DFT results

Crystal & Space group & Case & Functional & Computed bandgap [eV] & measured \\
\hline
Mo & Im-3m & +1.6% biaxial strain in the (111) plane & HSE06 & 0.0 & unstrained Mo (Im-3m): band gap = 0 eV (a metal, no gap) \\
Y$_2$ZrN$_3$ & P$\bar{3}$m1, No. 164 & P = 16 GPa & LDA & 0.0 & - \\
ZrTiMoLi & F$\bar{4}$3m, No. 216 & - & MS-PBEl & 0.0 & - \\
ordered Ba$_{0.5}$Sr$_{0.5}$PtO$_3$ & Amm2, No. 38 & with the lattice vectors of BaCaPt$_2$O$_6$ & r²SCAN & 1.3 & - \\